Simulation summary

Calculations on the (101) tetragonal La2 O2 Sb1 surface [#139] (3.8-Å-thick slab) with PBEsol (remark: doubtful: the cells may differ in a second way, such as a distortion that only some of them made, so their differences needn't come from the stated change) yield a workfunction of 3.31 eV.
With BEEF-vdW, we obtain for the (110) tetragonal Mo2 Rh1 Ti2 surface [#139] (8.8-Å-thick slab) a workfunction of 4.52 eV.